The (001) facet of Ba₂F₆Pb [Immm] (6.4 Å thick film) was studied in vdW-DF, where its valence band maximum below the vacuum level equals 5.14 eV. Within HSE12, an ultrathin sheet of Mo₂SeTe₃ [C2/m] (1 ML) (remark: doubtful) is found to have a valence band maximum below the vacuum level of 5.25 eV. The (112̄0) facet of Cd₄S₅Zn [R3m] (6.1 Å thick film) was studied in r2SCAN, where its valence band maximum below the vacuum level equals 6.14 eV. Within r2SCAN, the (112̄0) facet of F₆PbPd [R3̄m] (7.3 Å thick film) is found to have a valence band maximum below the vacuum level of 8.86 eV.